Calculated properties

| Compound | Case | Functional | Remark | Reacting H–Cl bond distance at the saddle point [Å] | Reacting Hf–O bond distance at the saddle point [Å] | Reacting O–H bond distance at the saddle point [Å] | Reacting Hf–Cl bond distance at the saddle point [Å] |
|---|---|---|---|---|---|---|---|
| amorphous SiO2 with 4.1 OH/nm² | reaction O-H* + HfCp2Cl2 → O-Hf(C5H5)2Cl* + HCl (HfCp2Cl2 = dichlorobis(cyclopentadienyl)hafnium) at a full inhibitor layer of acetic acid (bound by AcOH + OH* → C2H3O2* + H2O; 3.4 per nm²), less one molecule per cell,, 1.45 nm² surface unit cell | r2SCAN+rVV10 | an unconfirmed saddle; one patch of a glass that a learned potential made; the slab has a lower form | 1.46 | 2.12 | 1.35 | 3.72 |